formula, symmetry, system, theory, remark, result
ZnGa2Se4, C2/m, -, HSE06+D3, -, average volume per atom 22.4 Å^3/atom
MoS3, P-1, -, r2SCAN+rVV10, -, crystal density 3.80 g cm⁻³; energy relative to competing phases 268 meV/atom; cohesive energy of the solid 4.28 eV per atom
MgIn2SnP4, I-42m, -, r2SCAN+rVV10 with independent particles and r2SCAN+rVV10's gap, -, independent-particle electronic dielectric constant 9.24; variation of the optical absorption onset with polarisation 0.01 eV
KBa4Bi3O, I4/mcm, temperature: 300, "Boltzmann equation in PET-MAD, on a structure that the potential relaxed and DFT didn't", -, "directionally averaged lattice contribution to the thermal conductivity at 300 K (MLFF + BTE) 1.14 W m-1 K-1; lattice thermal conductivity (LTC) along the highest-LTC direction, MLFF-based BTE, 300 K 1.17 W m-1 K-1; Boltzmann-transport lattice thermal conductivity κl along the poorest-conducting direction at 300 K from a machine-learned force field 1.12 W m-1 K-1; max-to-min anisotropy ratio of the phonon thermal conductivity at 300 K from BTE calculations with a machine-learned force field 1.04; Tr(κL)/3 of the isotope-pure crystal at 300 K from the phonon Boltzmann equation with an ML interatomic potential 1.17 W m-1 K-1; avg. phonon linewidth/frequency (300 K, BTE, ML potential) 2.1 %"
Mo2GaAlB2, Amm2, -, PBEsol, -, phonon-limited resistivity along the most conductive direction at 300 K 13.75 uOhm cm; ratio of the largest to the smallest principal resistivity 4.38; ρ(300 K) for 8 nm × 8 nm wire 26.6 uOhm cm
LaNiP, P63/mmc, -, PBEsol, -, electron-phonon resistivity at 300 K 34.3 uOhm cm
NHF6, I-42m, -, r2SCAN+rVV10, -, magnetic moment per atom 0.00 μB/atom
TlCNO, Ima2, -, r2SCAN+rVV10, without LO-TO splitting, top zone-centre optical mode 2090 cm⁻¹
Pb3V2O8, P21/c, -, HSE06, -, calculated E_gap 4.12 eV
YNi2Si2, I4/mmm, -, "r2SCAN, from the optical spectrum", -, intraband plasma energy ħω_p 5.73 eV
MgHfN2, I41/amd, -, PBEsol, -, thermal pressure coefficient at 300 K (PBEsol) 5.19 MPa/K
LiFeAl2, P4/mmm, -, "a calculation of the electrons' pair interaction (RPA screening on LDA's bands, with Morel-Anderson retardation)", -, μ* (ħω_ph = 25 meV) 0.10